Q: What does r2SCAN+SOC give for KAg2YCl6 (R-3)?
A: The energy of formation is -1.77 eV per atom.

Task: estimate the r2SCAN result for ordered Sn0.875Ge0.125 (Cm) (at 2 GPa).
Answer: volume 32.3 Å³ per atom

Q: What does r2SCAN give for RbIn2 (Imma)?
A: The energy of formation is -0.23 eV per atom.

Q: What does r2SCAN give for Mg2SiGeBi4 (I-4) (on the lattice of Mg2SiGeSb4) (remark: doubtful: the gap is so narrow that the bands may be crossed or inverted)?
A: The calculated band gap is 0.12 eV.